When a sheet of 1T-HfS2 (space group P-3m1) (1 layer) is calculated with LDA, the formation energy is -1.65 eV/atom. When a sheet of WTeS (space group C2/m) (1 layer) is calculated with rev-vdW-DF2, the mean electron effective mass is 0.61 m_e.